## H2O* + F* → HF* + OH* over Ir(211) at an F precoverage of 12.8 per nm², 1.09 nm² surface supercell
RPBE//rev-vdW-DF2 results
remark: not checked against measurements; the layer rearranges into a higher form than its reference, and a lower one may exist; an adsorbed state may be short-lived
reaction energy (each species adsorbed separately): 1.43 eV

## the reaction Rh(cod)(Cp)* + O* → Rh(Cp)* + cyclo[CH(O)CH2CH2CHCHCH2CH2CH]* on Rh(100), cod: 1,5-cyclooctadiene
r²SCAN+rVV10//rev-vdW-DF2 results
remark: this method puts whole depositions too far uphill
reaction energy (each species adsorbed separately): -1.63 eV

## reaction Al(CH3CH(CH2)CH3)2(Me-amd)* → Al(CH3CH(CH2)CH3)2* + Me-amd* on Al/Cu-terminated η2-CuAl(001) (axes b < c < a), Me-amd: N,N'-dimethylacetamidinate
r²SCAN+rVV10//rev-vdW-DF2 results
remark: this method puts whole depositions too far uphill
reaction energy (each species adsorbed separately): -0.35 eV